Calculated properties

Task: estimate the r²SCAN+rVV10 result for Ca5MgP4 [Pnma].
Answer: theoretical density 2.39 g/cc, signed distance to the hull of all other phases (positive above) 3 meV/atom and E_coh 4.00 eV atom⁻¹

Q: What does r²SCAN+rVV10 give for ZrCuSiP [P4/nmm]?
A: The theoretical density is 5.88 g/cc, the signed distance to the hull of all other phases (positive above) is 8 meV/atom, the E_coh is 5.43 eV atom⁻¹ and the D(EF) is 0.14 per eV per atom.

Task: estimate the r2SCAN result for LiPdCd2 [Fm-3m].
Answer: theoretical density 8.24 g/cc, signed distance to the hull of all other phases (positive above) -36 meV/atom, E_coh 2.37 eV atom⁻¹ and D(EF) 0.32 per eV per atom

Task: estimate the r2SCAN result for IrBe2Al [Fm-3m].
Answer: theoretical density 8.99 g/cc, signed distance to the hull of all other phases (positive above) 306 meV/atom, E_coh 5.01 eV atom⁻¹ and D(EF) 0.33 per eV per atom